DFT results

ZnO [I4/m], (100) surface, 8.2 Å film by DFT (r2SCAN) → calculated smallest direct gap 1.883 eV [measured: bulk ZnO (P63mc): band gap = 3.2 eV (bulk)]
tetragonal Al2Ga3N2P3 [I-4m2], (100) facet, film 3.6 angstroms in thickness by HSE12s (remark: doubtful: the cells may differ in a second way, such as a distortion that only some of them made, so their differences needn't come from the stated change) → calculated smallest direct gap 1.981 eV
monoclinic InSiTe3 [C2/m], 2D slab, 2L by HISS → calculated smallest direct gap 1.548 eV
orthorhombic Ga4InP4Sb [Imm2], (100) facet, film 6.0 angstroms in thickness by HISS → calculated smallest direct gap 1.469 eV